Simulation summary

r²SCAN predicts that Hf₃O₃N₂ in No. 36 has a net spin moment of 0.00 μ_B/atom.

r²SCAN gives Li₅MgNbP₄ in No. 59 a net spin moment of 0.00 μ_B/atom.

r2SCAN+rVV10 predicts that BaTh2Sb2S in P4/nmm has a net spin moment of 0.00 μ_B/atom.

r2SCAN+rVV10 predicts that Li7MgSi8O7N9 in P1 has a net spin moment of 0.00 μ_B/atom.

r2SCANh predicts that Ti₄Sn₁₁WO₃₂ in No. 42 has a net spin moment of 0.00 μ_B/atom.

r²SCAN predicts that Cu₂AsO₄ in No. 141 (remark: the magnetic order is undecided) has a net spin moment of 0.14 μ_B/atom.

r²SCAN gives Cs₂KYH₆ in No. 225 a net spin moment of 0.00 μ_B/atom.

r²SCAN gives BaLaAlHfO6 in R3 a net spin moment of 0.00 μ_B/atom.

r²SCAN predicts that Y3Pd4 in R-3 has a net spin moment of 0.00 μ_B/atom.

r²SCAN predicts that Sc₆Ir₂O in No. 14 has a net spin moment of 0.00 μ_B/atom.

r²SCAN gives germanium dioxide (GeO₂) in No. 230 a net spin moment of 0.00 μ_B/atom.

r²SCAN predicts that La₃ErO₆ in No. 148 (remark: 4f moments left out) has a net spin moment of 0.00 μ_B/atom.